(101)-oriented α-cristobalite SiO2 with a single-silanol surface concentration of 4.9 × 10¹⁴ cm⁻², Cl atom (in ClH2Si; bonded to Si; accepting an H bond from O) of the adsorbed product of the step O-SiMe3* + SiH2Cl2 → O-SiH2Cl* + SiMe3Cl (earlier: SiMe3(NMe2) binds at O-H and loses NMe2 as HNMe2), coverage 0.61 per nm² by HSE06 ΔSCF on r2SCAN+rVV10 geometries (remark: its lab check passed, but had no case like this; the product may have lower forms) → core-level Cl 2p3/2 binding energy (from the vacuum level of the adsorbate-free surface, calibrated to one measured line) 205.94 eV
bare amorphous InGaZnO4, Cl atom (bonded to Ta, and to Ga of the surface) of intact adsorbed TaCl5, coverage 0.86 per nm² by HSE06 ΔSCF on r2SCAN+rVV10 geometries (remark: its lab check passed, but had no case like this; one small patch, and a learned potential made the glass; partly dissociated, with a bond stretched by over 18%; a bond of the surface opens) → core-level Cl 2p3/2 binding energy (from the vacuum level of the adsorbate-free surface, calibrated to one measured line) 205.52 eV